Computed values

According to PBE+U, CrAsO4 [P21/c] has a total magnetic moment per atom of 0.0 μB per atom.
At the r²SCAN level, ScTiTaNbCN3 [P3m1] shows a total magnetic moment per atom of 0.0 μB per atom.
According to r2SCAN+rVV10, rhombohedral strontium europium sulfide (SrEuS₂) [R3̄m] (remark: the magnetic order is undecided) has a total magnetic moment per atom of 1.8 μB per atom.
According to GGA-PBE, cubic intermetallic NaPd₆Pb [Fm3̄m] has a total magnetic moment per atom of 0.0 μB per atom.
According to GGA-PBE, cubic zirconium germanide (ZrGe) [Fm3̄m] has a total magnetic moment per atom of 0.0 μB per atom.
At the r2SCAN+U level, Rb2MnO3 [Cmcm] shows a total magnetic moment per atom of 0.0 μB per atom.
According to r2SCAN+rVV10, Ca2SnBr6 [P-3m1] has a total magnetic moment per atom of 0.0 μB per atom.
According to GGA-PBE, monoclinic LaWBO₆ [P2₁] has a total magnetic moment per atom of 0.0 μB per atom.
According to r²SCAN, monoclinic strontium tantalum molybdenum oxide (Sr₂TaMoO₆) [P2₁/m] has a total magnetic moment per atom of 0.0 μB per atom.
According to r²SCAN, orthorhombic rubidium calcium zirconium fluoride (RbCaZrF₇) [Cmcm] has a total magnetic moment per atom of 0.0 μB per atom.
At the r²SCAN level, Ra(N3)2 [C2/m] shows a total magnetic moment per atom of 0.0 μB per atom.
At the r²SCAN level, tetragonal titanium vanadium carbide (TiV₂C₃) [I4/mmm] shows a total magnetic moment per atom of 0.0 μB per atom.